Computed values

| Formula | System | Method | Remark | Result |
|---|---|---|---|---|
| tetragonal HfO2 | cobalt atom occupying a hafnium lattice site | DD-RSH-CAM | - | Co–O nearest-neighbour bond length for charge -2 2.07 Å; magnitude of the Co displacement from its lattice site for defect charge -2 0.02 Å; Co–O nearest-neighbour bond length for charge -3 2.02 Å; magnitude of the Co displacement from its lattice site for defect charge -3 0.03 Å; Co–O nearest-neighbour bond length for charge -4 2.04 Å; magnitude of the Co displacement from its lattice site for defect charge -4 1.20 Å |
| a-SiO2 (4.1 OH/nm²) | reaction (O)2SiHCl* + H2O → (O)2SiH(OH)* + HCl (co-reactant's ligand exchange; following O-H* + SiHCl3 → O-SiHCl2* + HCl and then O-H* + O-SiHCl2* → (O)2SiHCl* + HCl; the grafted Si is bonded to two O of the surface), 1.45 nm² cell | r2SCAN+rVV10 | this method missed its lab check on barriers; one patch of a glass that a learned potential made; the saddle may be that of another motion | E(TS) − E(adsorbed reactants) 0.79 eV; E_TS relative to the separated reactants 0.20 eV; reverse barrier height measured from the adsorbed product state 0.73 eV |
| reaction Ir(CH2CHCHCH2)(Cp)* → Ir(cyclo[CCHCHCHCH])(CH2CHCHCH2)* + H* on Ir(111) precovered with 7.4 O per nm² | 1.61 nm² cell | RPBE//rev-vdW-DF2 | - | ΔE_TS relative to the clean surface (gas-phase reference for both) 0.03 eV |